Calculated properties

La2Rh5Cu2In (P4/mbm) by DFT-r2SCAN → interband ε2 (0.5 eV) 72, interband ε2 (0.75 eV) 56, interband ε2 (1 eV) 40, interband ε2 (1.25 eV) 33, interband ε2 (1.5 eV) 28, interband ε2 (2 eV) 18
AuZn8Ga2 (C2/m) by DFT-r2SCAN → interband ε2 (3 eV) 12, interband ε2 (5 eV) 2.4